Computed values

At the r2SCAN+rVV10 level, HgK6S4 [P6_3mc, No. 186] shows a 3p orbital population per K atom (occupied states) of 6.0, an occupied K 3p band centre relative to the VBM of -13.27 eV, a 5d orbital population per Hg atom (occupied states) of 10, an occupied Hg 5d band centre relative to the VBM of -5.71 eV, a 3p orbital population per S atom (occupied states) of 5.3 and an occupied S 3p band centre relative to the VBM of -0.79 eV.